First-principles data

PBEsol run on VW3 (Cmmm) finished: mean density of states in a window of roughly ±0.2 eV centred on EF = 0.480 states/eV per atom, avg. Fermi velocity vF = 6.226 10⁵ m/s, Voigt–Reuss–Hill shear modulus = 127.8 GPa, Young's modulus E in the Hill approximation = 334.4 GPa, ν_VRH = 0.308, longitudinal wave speed cL in a polycrystal = 5.263 km s⁻¹
PBEsol run on beta-LiAl (Fd-3m), +1.5% biaxial strain in the (001) plane finished: mean density of states in a window of roughly ±0.2 eV centred on EF = 0.178 states/eV per atom, avg. Fermi velocity vF = 5.654 10⁵ m/s, E_strained − E_unstrained = 1.201 meV per atom, average in-plane normal stress (+ tensile, − compressive) = 0.961 GPa
PBEsol run on VO2, sheet (remark: doubtful) finished: mean density of states in a window of roughly ±0.2 eV centred on EF = 0.523 states/eV per atom, highest spin moment of any atom = 0.935 μ_B
PBE run on N4 Nb3 Zr1 (No. 166), at 4 GPa (remark: doubtful) finished: mean density of states in a window of roughly ±0.2 eV centred on EF = 0.453 states/eV per atom
LDA run on hcp copper, +2% biaxial strain in the (0001) plane, other dimensions held finished: mean density of states in a window of roughly ±0.2 eV centred on EF = 0.318 states/eV per atom, avg. Fermi velocity vF = 10.08 10⁵ m/s, average in-plane normal stress (+ tensile, − compressive) = 7.722 GPa
PBE run on CuMnP (P4/nmm), +2.4% uniaxial strain along [100] finished: mean density of states in a window of roughly ±0.2 eV centred on EF = 0.282 states/eV per atom, highest spin moment of any atom = 2.935 μ_B, E_strained − E_unstrained = 2.630 meV per atom, σ (uniaxial, tension positive) = 3.079 GPa
r2SCAN run on AuCu3-type YIn3 finished: mean density of states in a window of roughly ±0.2 eV centred on EF = 0.453 states/eV per atom, Voigt–Reuss–Hill shear modulus = 28.11 GPa, Young's modulus E in the Hill approximation = 73.00 GPa, C11 = 97.21 GPa, C12 = 41.92 GPa, C44 = 28.43 GPa
RPBE run on diindium monoxide (In2O) (No. 224) finished: mean density of states in a window of roughly ±0.2 eV centred on EF = 0.560 states/eV per atom
LAK run on α-ThSi2-type lanthanum disilicide finished: mean density of states in a window of roughly ±0.2 eV centred on EF = 0.441 states/eV per atom
PBE run on Bi4 Nb3 Ta1 (No. 25) finished: mean density of states in a window of roughly ±0.2 eV centred on EF = 0.305 states/eV per atom
PBEsol run on Co2Ni2SiGe3 (Pm), -3% uniaxial strain along [010], other dimensions held finished: mean density of states in a window of roughly ±0.2 eV centred on EF = 0.373 states/eV per atom, E_strained − E_unstrained = 6.856 meV per atom, σ (uniaxial, tension positive) = -5.970 GPa
r²SCAN+rVV10 run on Co1 Fe1 Ni2 (No. 225) finished: mean density of states in a window of roughly ±0.2 eV centred on EF = 0.827 states/eV per atom, avg. Fermi velocity vF = 3.919 10⁵ m/s, near-EF spin polarization = -67.47 %, highest spin moment of any atom = 3.071 μ_B
PBEsol run on LaIrGe (I41md), +1.6% uniaxial strain along [001] finished: mean density of states in a window of roughly ±0.2 eV centred on EF = 0.576 states/eV per atom, E_strained − E_unstrained = 1.859 meV per atom, σ (uniaxial, tension positive) = 1.210 GPa
PBEsol run on hexagonal nickel sulphide, +2% uniaxial strain along [1-100] finished: mean density of states in a window of roughly ±0.2 eV centred on EF = 0.615 states/eV per atom, E_strained − E_unstrained = 1.125 meV per atom, σ (uniaxial, tension positive) = 1.556 GPa
AM05 run on TiB (Pnma) finished: mean density of states in a window of roughly ±0.2 eV centred on EF = 0.497 states/eV per atom
PBEsol run on Al1 Cu1 (No. 11), -1% biaxial strain in the (010) plane finished: mean density of states in a window of roughly ±0.2 eV centred on EF = 0.202 states/eV per atom, average in-plane normal stress (+ tensile, − compressive) = -2.282 GPa
r2SCAN run on TaVMoSi6 (P2), -2.4% biaxial strain in the (001) plane finished: mean density of states in a window of roughly ±0.2 eV centred on EF = 0.318 states/eV per atom
PBEsol run on SiTeH2 (P4/mmm) finished: mean density of states in a window of roughly ±0.2 eV centred on EF = 0.338 states/eV per atom
PBE run on In1 Ir1 K1 (No. 216) finished: mean density of states in a window of roughly ±0.2 eV centred on EF = 0.808 states/eV per atom, avg. Fermi velocity vF = 3.108 10⁵ m/s
PBE run on Bi3 In1 N4 (No. 139), on the lattice of Y3InN4 finished: mean density of states in a window of roughly ±0.2 eV centred on EF = 0.088 states/eV per atom
LDA run on As1 Ga1 In1 Sb1 (No. 160) finished: mean density of states in a window of roughly ±0.2 eV centred on EF = 0.097 states/eV per atom
MS2 run on Hf1 Se3 Te1 Zr1 (No. 156), -1.5% biaxial strain in the (0001) plane finished: mean density of states in a window of roughly ±0.2 eV centred on EF = 0.185 states/eV per atom
vdW-DF-C09 run on Pt1 Rh1 (No. 166) finished: mean density of states in a window of roughly ±0.2 eV centred on EF = 1.682 states/eV per atom, avg. Fermi velocity vF = 4.281 10⁵ m/s
PBE run on C1 N1 Ti1 V1 (No. 123), -2% uniaxial strain along [001] finished: mean density of states in a window of roughly ±0.2 eV centred on EF = 0.521 states/eV per atom, avg. Fermi velocity vF = 5.007 10⁵ m/s
PBE run on Na1 Os1 S6 Sr2 (No. 225), at 1.5 GPa finished: mean density of states in a window of roughly ±0.2 eV centred on EF = 0.930 states/eV per atom
r2SCAN run on Ca3Hg3As2P (P-6) finished: mean density of states in a window of roughly ±0.2 eV centred on EF = 0.349 states/eV per atom
LDA run on PdTe2 (P-3m1) finished: mean density of states in a window of roughly ±0.2 eV centred on EF = 0.482 states/eV per atom, avg. Fermi velocity vF = 6.809 10⁵ m/s
PBEsol run on S4 Sn1 W1 (No. 65), on the lattice of VSnS4 finished: mean density of states in a window of roughly ±0.2 eV centred on EF = 0.586 states/eV per atom
r²SCAN+rVV10 run on Ag3 In3 Sb1 Sn1 (No. 6), +2.4% biaxial strain in the (010) plane, other dimensions held finished: mean density of states in a window of roughly ±0.2 eV centred on EF = 0.367 states/eV per atom
WC run on Mo2GaC MAX phase (No. 194), +1.5% biaxial strain in the (0001) plane finished: mean density of states in a window of roughly ±0.2 eV centred on EF = 0.578 states/eV per atom
LDA run on C1 Ge1 Si2 (No. 156), +2% biaxial strain in the (0001) plane finished: mean density of states in a window of roughly ±0.2 eV centred on EF = 0.136 states/eV per atom
PBE run on layered perovskite Sr2RuO4 (I4/mmm), +1% biaxial strain in the (100) plane finished: mean density of states in a window of roughly ±0.2 eV centred on EF = 0.500 states/eV per atom, near-EF spin polarization = 6.42 %, E_strained − E_unstrained = 1.689 meV per atom, average in-plane normal stress (+ tensile, − compressive) = 1.954 GPa